Calculated properties

With DFT-HSE06, we obtain for ZrSc2Pt3Zn3 in Amm2 a calculated E_gap of 0.0 eV.
With MVS, we obtain for Ba3Ag3AuIn2 in Cm (-0.5% biaxial strain in the (100) plane) a calculated E_gap of 0.0 eV.